| crystal | symmetry | system | functional | remark | result |
|---|---|---|---|---|---|
| Au₂Ca | Imma | (101) surface orientation, [111̄] transport direction, no grain boundaries, purely diffuse surface scattering | r²SCAN + a Boltzmann size-effect model | not checked against measurements; its bulk resistivity comes from a calculation that missed its lab check | thin-film resistivity at 295 K and 5 nm thickness 28.7 μΩ cm; thin-film resistivity at 295 K and 10 nm thickness 21.6 μΩ cm; thin-film resistivity at 295 K and 20 nm thickness 17.6 μΩ cm |
| monoclinic CoGe | - | Fuchs–Sondheimer p = 0, no grain-boundary scattering, averaged over orientations | r²SCAN + a Boltzmann size-effect model | not checked against measurements; its bulk resistivity comes from a calculation that missed its lab check | thin-film resistivity at 295 K and 5 nm thickness 53.8 μΩ cm; thin-film resistivity at 295 K and 10 nm thickness 42.4 μΩ cm; thin-film resistivity at 295 K and 20 nm thickness 36.3 μΩ cm; thin-film resistivity at 295 K and 50 nm thickness 32.8 μΩ cm |